Computed values

1. AgInSe₂ (AISe) (R-3m), (0001) slab, half a plane of In termination above Se: r2SCAN E_surf 0.53 J/m2
2. BaPtO3 (P63mc), (10-10) surface, ending in Ba over O: r2SCAN E_surf 0.53 J/m2